compound	space group	system	theory	remark	ionization potential [eV]
tetragonal CaCoF4	I41/a	(101) face, 9.4 Å thick film	PBEsol+U	-	4.79
YZnPS	R-3m	sheet, 2 layers	r2SCAN+D3(BJ)	-	6.49
orthorhombic LaCoO3	Pnma	(100) face, 5.3 Å thick film	GGA-PBEsol	-	4.37
hexagonal BN	-	2D form, 1L	r²SCAN	-	6.05
rhombohedral HfSn2Se6	R-3	2D form, 1L	LDA	-	6.29
rhombohedral CsIBr2	R-3m	(10-10) face, 3.7 Å thick film	GGA-PBEsol	doubtful: a label or description may not fit the structure that was computed	6.52
Cu2CdSiS4	I-42m	(100) surface, 13.5 Å film	HSE	-	6.68
SrSeO3	P21/m	(001) surface, 18.7 Å film	PBEsol+D3(BJ)	-	5.62
tetragonal Mo2VO6	P42/mnm	(001) face, 4.2 Å thick film	HSE	-	5.90
In2PAs	Pmn21	(100) surface, 6.3 Å film	LDA	-	5.20
Rb2NiBr4Cl2	I4/mmm	(101) surface, 17.3 Å film	r²SCAN	-	6.10
tetragonal GeSi3	I-42d	(110) face, 3.9 Å thick hydrogen-passivated film	LDA	-	5.15
monoclinic SnGe5	P21/m	(010) face, 4.1 Å thick hydrogen-passivated film	r²SCAN	-	5.02
monoclinic ZrSn2SSe5	Cm	2D form, 1L	r2SCAN+D3(BJ)	-	6.23
rhombohedral Na3LaCl6	R-3	(11-20) face, 7.0 Å thick film	r²SCAN	-	7.34
aragonite CaCO3	Pnma	(001) face, 4.0 Å thick film	HISS	-	7.31
orthorhombic LiSrBi	Pnma	(100) face, 8.1 Å thick film	HSE	-	4.06
HgZnSe2	Cm	(010) surface, 8.3 Å film	GGA-PBEsol	-	5.50
orthorhombic Ba2SeTe	Pmmn	(010) face, 10.2 Å thick film	r²SCAN	-	4.33
stannite Cu2HgGeTe4	I-42m	(100) surface, 9.2 Å film	GGA-PBEsol	-	4.83
tetragonal Ga2PSb	I-42d	(110) face, 16.3 Å thick film	r²SCAN	-	5.09
Pb2SeTe	I41/amd	(101) surface, 11.2 Å film	HSE	-	4.76
orthorhombic Li3NbO4	Pmn21	(010) face, 11.2 Å thick film	HSE	-	7.42
MgLuAlO4	R3m	(11-20) surface, 5.0 Å film	r²SCAN	-	5.42